Calculated properties

a 5-atom Rh cluster on monolayer 1T-SnS2, lowest form found, unreacted with the surface by r2SCAN+rVV10 (remark: this method missed its lab check; a much lower form may have been missed; rests on an intact structure that is metastable against reacting with the surface) -> energy released per atom when isolated adatoms aggregate into the cluster (positive if exothermic) -0.25 eV, dissociation energy for loss of one atom as an isolated adatom 0.62 eV, formation energy per atom with respect to bulk metal 1.40 eV, E_bind per atom, free-atom reference (positive = stable) 4.39 eV, E_3 + E_2 − E_N (adsorbed clusters, N the total number of atoms) 1.36 eV